{"compound": "C at the coincidence interface of Mo(110) with two sheets of graphene", "system": "a single solute atom per 1.12 nm², 16:22 in-plane cell ratio, misoriented by 6.2°, graphene strained -0.1%/-2.6%", "method": "r2SCAN+rVV10", "remark": "not checked against measurements; an idealized interface, with no sites tried inside the graphene; may not be fully relaxed", "free-surface segregation energy from an interstitial site in bulk Mo (negative if bound) (solute on the graphene fracture surface) [eV]": 4.66}